Computed values

| Crystal | Space group | System | Method | Result |
|---|---|---|---|---|
| Co2BeSi(331) | #225 | - | r²SCAN | work function 4.8 eV |
| Mn3Co2Te(010) | #63 | - | r²SCAN | specific surface energy 0.4 J m-2 |
| AlBF6 | #225 | - | HSE | theoretical smallest direct gap 9.78 eV |
| AgGaAl2P2S2 | #26 | carriers: holes | HSE06 with spin-orbit coupling where it matters, averaged at 300 K, over all directions | average effective mass of holes with the HSE06 hybrid functional 0.59 m_0 |
| V2W3O14(0001) | #166 | - | HSE06, as a correction to r²SCAN+rVV10 | ionization potential from the HSE06 hybrid functional 9.74 eV; EA (HSE06) 7.33 eV |
| RbNaLiTlF6 | #15 | - | r²SCAN | bulk elastic modulus 38 GPa |
| Sc2ZrN3 | #194 | - | r²SCAN | modulus of rigidity (G) 164 GPa; elastic modulus (E) 397 GPa |
| ordered Ge0.125Si0.875 | #121 | - | HSE | theoretical electronic band gap 1.1 eV |